GGA-PBEsol run on F6 Sn1 Sr1 (R-3), point defect Ga_Sn, on 1 of 4 sublattice sites finished: substitution energy = 3.19 eV